## RbNbO₃ in its perovskite form, stress-free, space group Amm2
r²SCAN+rVV10 results
remark: not checked against measurements; the perovskite cell is probably only metastable; one mode may be slightly unstable
avg. bond distance for Rb: 2.878 Å
minimum bond length around Rb: 2.803 Å
Rb effective coordination number: 11.8
maximum rubidium offset with respect to its site in the ideal structure: 0.12 Å
avg. bond distance for Nb: 1.953 Å
minimum bond length around Nb: 1.861 Å